Calculated properties

| Formula | Space group | Case | Functional | Remark | Result |
|---|---|---|---|---|---|
| PtNiSi2 | Pmn21 | -0.75% axial strain in the [010] direction | DFT (PBE) | - | density of states within about 0.2 eV of the Fermi level 0.271 states/eV per atom |
| HfV | P-6m2 | at p = 10 GPa | LDA (VWN) | - | density of states within about 0.2 eV of the Fermi level 1.647 states/eV per atom; mean Fermi velocity 2.219 10⁵ m/s; spin polarisation near the Fermi level 11.76 %; largest spin moment on one atom 0.620 μB |
| titanium phosphide (TiP) | Fm-3m | - | DFT (PBE) | - | density of states within about 0.2 eV of the Fermi level 0.660 states/eV per atom; mean Fermi velocity 5.042 10⁵ m/s; shear modulus (Hill average) 82.90 GPa; Young's modulus (Hill average) 206.9 GPa; elastic constant C11 326.5 GPa; elastic constant C12 41.65 GPa |
| MnCoPt6 | P4/mmm | - | revTPSS | - | density of states within about 0.2 eV of the Fermi level 0.938 states/eV per atom; spin polarisation near the Fermi level -3.24 %; largest spin moment on one atom 3.868 μB |
| MoIr | P-3m1 | - | rSCAN | - | density of states within about 0.2 eV of the Fermi level 0.879 states/eV per atom |
| Ti2MoN3 | P-3m1 | - | DFT (PBE) | - | density of states within about 0.2 eV of the Fermi level 0.530 states/eV per atom |
| CSi4 | R3m | - | DFT (PBE) | - | density of states within about 0.2 eV of the Fermi level 0.157 states/eV per atom |
| AgSe3 | P4/mmm | - | DFT (PBE) | - | density of states within about 0.2 eV of the Fermi level 0.430 states/eV per atom; mean Fermi velocity 10.82 10⁵ m/s |
| hcp iridium | P63/mmc | -2% biaxial strain parallel to (0001) | r2SCAN meta-GGA | - | density of states within about 0.2 eV of the Fermi level 1.090 states/eV per atom; energy relative to the unstrained cell 24.96 meV/atom; mean in-plane stress, positive in tension -14.32 GPa |
| NiCu | Pm-3m | - | DFT-LDA | doubtful | density of states within about 0.2 eV of the Fermi level 1.228 states/eV per atom; energy relative to the P-6m2 structure 53.57 meV/atom |
| NaCl-type terbium nitride | - | +0.8% axial strain in the [111] direction | DFT (PBE) | doubtful | density of states within about 0.2 eV of the Fermi level 1.034 states/eV per atom; spin polarisation near the Fermi level -93.49 % |
| GdScTe2 | R-3m | - | DFT (PBEsol) | doubtful | density of states within about 0.2 eV of the Fermi level 1.030 states/eV per atom; spin polarisation near the Fermi level -45.38 % |
| MgAgSb | F-43m | +1.2% biaxial strain in the (001) plane | DFT (PBE) | - | density of states within about 0.2 eV of the Fermi level 0.165 states/eV per atom; mean Fermi velocity 7.077 10⁵ m/s |
| body-centered cubic molybdenum | - | - | AM05 | - | density of states within about 0.2 eV of the Fermi level 0.606 states/eV per atom; mean Fermi velocity 8.108 10⁵ m/s |
| La6ZnAlC2 | P4/mmm | at the lattice parameters of La6ZnInC2 | DFT (PBE) | - | density of states within about 0.2 eV of the Fermi level 1.054 states/eV per atom |
| C15 TiCo2 | Fd-3m | - | DFT-LDA | doubtful: the average over energy may be far from the value at the Fermi level itself, and can even change the other way | density of states within about 0.2 eV of the Fermi level 1.448 states/eV per atom |